First-principles data

LDA gives a substitutional selenium impurity at the arsenic site in Sc4PAsSb2 [P2/m, no. 10] (1 in 4) (remark: doubtful: it includes the strain energy of another functional's geometry) a substitution energy E_sub of -0.91 eV.

rVV10 gives Cd substituting for In (site 2 of 7) in In7GaSe6S2 [P3m1] (1 in 21) a substitution energy E_sub of 0.61 eV.

r2SCAN predicts that a substitutional germanium impurity at the antimony site in Ga2In2As3Sb [Fmm2, no. 42] (1 in 4) has a substitution energy E_sub of 0.86 eV.

HSE06 gives a substitutional gallium impurity at the titanium site in TiS2 [I4_1/amd, no. 141] (1 in 8) a substitution energy E_sub of 4.03 eV.

PET-OMat-S (machine-learned potential) gives a substitutional indium impurity at the gallium site (site 3 of 3) in Al3Ga4MgBa2 [C222, no. 21] (1 in 12) a substitution energy E_sub of 0.22 eV.

r2SCAN+rVV10 predicts that Hf substituting for Ca in orthorhombic CaZrO3 [Pnma] (1 in 8) has a substitution energy E_sub of 3.67 eV.

r2SCAN+D3(BJ) predicts that a substitutional sulfur impurity at the selenium site in Ag2BeGeSe4 [I-4, no. 82] (1 in 16) has a substitution energy E_sub of -0.35 eV.

HSE06 gives a substitutional magnesium impurity at the indium site (6-fold site) in Ga2In2S3Te [Pm, no. 6] (1 in 8) (remark: doubtful: it includes the strain energy of another functional's geometry) a substitution energy E_sub of -0.05 eV.